Calculations on a small electron polaron in double perovskite Ca₂ScSbO₆ with r2SCAN meta-GGA yield a self-trapping energy of 0.60 eV, a trap level below the conduction band edge of 1.94 eV, a distortion energy E_dist of 1.34 eV and a migration barrier of 0.47 eV.
Calculations on Al on Zr's site next to Ga on Zr's site in monoclinic ZrO2 [P21/c] with PBE0 yield a complex binding energy (Al_Zr⁰ + Ga_Zr⁰ ⇌ (Al_Zr-Ga_Zr)⁰, positive if bound) of 1.72 eV and a complex binding energy (Al_Zr⁻ + Ga_Zr⁻ ⇌ (Al_Zr-Ga_Zr)²⁻, positive if bound) of 0.11 eV.
Calculations on Co incorporated on the Ta sublattice (Co_Ta) in Rb₂CuTaSe₄ [Fddd] with r2SCAN+rVV10 with HSE06 band edges (remark: further charges may be stable) yield a (0/+) defect level above the top of the valence band of 0.22 eV, a (0/+) defect level below the bottom of the conduction band of 2.69 eV, a (-/0) defect level above the top of the valence band of 1.31 eV, a (-/0) defect level below the bottom of the conduction band of 1.60 eV, a (2-/-) defect level above the top of the valence band of 2.31 eV and a (2-/-) defect level below the bottom of the conduction band of 0.60 eV.
Calculations on a H interstitial (Hᵢ) in Ag₂Ga₂SeS₃ [C2] with HSE06 hybrid DFT yield a (-/+) defect level above the top of the valence band of 1.77 eV and a (-/+) defect level below the bottom of the conduction band of 0.26 eV.
Calculations on a Ti₃P(100) slab [P4₂/n] (outermost layer Ti, subsurface P and Ti) with r2SCAN meta-GGA yield a surface formation energy of 2.15 J m-2.
With r2SCAN with HSE06 band edges, we obtain for Zn on Ga's site in hexagonal Ga2S3 [P61] (site 6a at 0.01 0.33 0) (remark: further charges may be stable) a PL band width W(300 K) for electron capture by the 0 state of 0.37 eV.
Calculations on a Ba₃Zr₂Se₇(001) slab [I4/mmm] (outermost layer Se, subsurface Ba, from the bulk band edges) with r2SCAN+rVV10 yield a conduction band minimum below the vacuum level of 3.89 eV.
With HSE06 hybrid DFT, we obtain for the O-Ga pair (Oᵢ–Ga_Ge) in diamond-cubic germanium [Fd3̄m] a complex binding energy (Ga_Ge⁻ + Oᵢ⁰ ⇌ (Ga_Ge-Oᵢ)⁻, positive if bound) of -0.02 eV.